sapphire (Al$_{2}$O$_{3}$), C at the Al position (C$_{\mathrm{Al}}$), charge -1, C3 symmetry by r2SCAN (remark: further local modes may be missing) -> interatomic distance d_C–O from the defect C, averaged over 3 adjacent O atoms 1.504 Å, net integrated spin magnetization 0 Bohr magnetons